DFT results

Formula	Case	Functional	Remark	Result
a-Ga-Zn-O (cation ratio Ga:Zn = 1:1)	O atom (bonded to 2 Ga and 1 Zn; 2.84 Å from the defect) at interstitial H (charge -1; as a hydroxyl; nearest metals Zn at 2.2 Å, Zn at 2.4 Å, Ga at 2.5 Å, Ga at 3.0 Å and Ga at 3.0 Å)	HSE06 on r²SCAN geometries	such values missed their lab check; a learned potential made the glass; metals trap two of the electrons; includes a lasting rearrangement of the glass	C_Q (e²qQ/h) of ¹⁷O 5.88 MHz
amorphous In-Ga-Zn oxide (In:Ga:Zn = 3:2:1)	O atom (bonded to 2 In and 1 Ga; 2.63 Å from the defect) at an O vacancy with one H 6.8 Å away (charge +1; as H on metal; the missing O was bonded to 2 In, 1 Ga and 1 Zn; the metals nearest to the vacant site are Zn at 1.9 Å, In at 1.9 Å, Ga at 2.3 Å, In at 2.5 Å and In at 3.4 Å)	LAK on r²SCAN geometries	such values missed their lab check; a learned potential made the glass; includes a lasting rearrangement of the glass	C_Q (e²qQ/h) of ¹⁷O 4.93 MHz
a-In-Zn-O (cation ratio In:Zn = 1:1)	O atom (bonded to 2 In and 2 Zn; 3.93 Å from the defect) at interstitial H (charge +1; as a hydroxyl; nearest metals Zn at 2.2 Å, In at 2.6 Å, In at 2.7 Å, In at 2.7 Å and In at 2.9 Å)	LAK on r²SCAN geometries	such values missed their lab check; a learned potential made the glass	C_Q (e²qQ/h) of ¹⁷O 1.91 MHz
In2O3 in the amorphous phase	O atom (neighbours In at 2.08 Å (which has 5 O), In at 2.16 Å (5 O), In at 2.23 Å (5 O), In at 2.24 Å (4 O); 2.61 Å from the defect) at an O vacancy (charge 0; the missing O was bonded to 4 In; nearest metals In at 1.7 Å, In at 2.0 Å, In at 2.3 Å, In at 2.7 Å and In at 3.4 Å)	LAK on r²SCAN geometries	such values missed their lab check; a learned potential made the glass	C_Q (e²qQ/h) of ¹⁷O -1.65 MHz; quadrupolar asymmetry 0.48